Compound & Symmetry & Method & Result \\
\hline
Sc12In3Al & P4/mmm & DFT (r2SCAN) & mean atoms-in-molecules (AIM) basin volume for Sc 16.5 Å3; mean atoms-in-molecules (AIM) basin volume for In 40.2 Å3; mean atoms-in-molecules (AIM) basin volume for Al 37.6 Å3 \\
Ga1 Nb1 Zr2 & P4/mmm, No. 123 & DFT (r2SCAN) & mean atoms-in-molecules (AIM) basin volume for Zr 16.8 Å3; mean atoms-in-molecules (AIM) basin volume for Nb 21.8 Å3; mean atoms-in-molecules (AIM) basin volume for Ga 22.4 Å3 \\